Calculated properties

We ran ωB97M-V//PBE0-D3(BJ) on the gas-phase reaction SiF3(StBu) → SiF3(SH) + Me2C=CH2 (remark: not checked against measurements) and found that its one-step activation enthalpy at 298 K is 183.1 kJ mol⁻¹, its single-step Gibbs free energy barrier at 298 K and 1 bar is 177 kJ mol⁻¹, its single-step Gibbs free energy barrier at 500 K and 1 bar is 175 kJ mol⁻¹ and its single-step Gibbs free energy barrier at 700 K and 1 bar is 172 kJ mol⁻¹. We ran r2SCAN ΔSCF on r2SCAN+rVV10 geometries on an O atom (in CO; bonded to C) of reacted COS (split into CO (on Co) and S (on Co and Si)) on Si-terminated bare CoSi2(111) surface (outermost trilayer Si-Co-Si) (coverage 0.91 per nm²) (remark: not checked against measurements; other products may be lower) and found that its O 1s binding energy plus the adsorbate-free surface's work function minus the 1s binding energy of O bonded to C in gaseous COS is -3.17 eV, its initial-state component of the O 1s binding energy shift with respect to O bound to C in gaseous COS, vacuum-referenced by adding the adsorbate-free surface's work function is 0.15 eV and its final-state effect on the O 1s core-electron binding energy shift from O bonded to C in gaseous COS, with energy scales aligned by adding the adsorbate-free surface's work function is -3.32 eV.